Simulation summary

Compound & System & Theory & Remark & Minimum Ti–Si bond length [Å] & Longest Ti-Si bond distance [Å] & Ti–Cl bond length to the adsorbate [Å] \\
\hline
TiSi$_{2}$(001) (Strukturbericht C54, clean surface) & surface Ti atom (bonded to 8 Si, and to Cl of the adsorbate; level with the adsorbate-free surface's top heavy atom; one of 2 alike) beside reacted TiCl4 (split into Cl3Ti (on Si and Ti) and Cl (on Ti)), coverage 0.64 per nm² & r2SCAN+rVV10 & the thin slab distorts; the surface is metastable, as it has a lower form; other products may be lower & 2.60 & 2.89 & 2.64 \\